At the r2SCAN+U level, Ni2InAlO5 (C2/m) shows a density of 6.03 g/cc and an E_hull (compound itself excluded from the hull) of 80 meV/atom.

At the r2SCAN+rVV10 level, hexagonal MnAg2Se3S (P6_3/mmc) shows a largest local moment of 3.64 μ_B, a μ_0M of 0.00 T, a magnitude of the spin polarization at the Fermi level of 0.00 % and an energy change from FM to the most stable non-FM ordering of -86 meV per magnetic atom.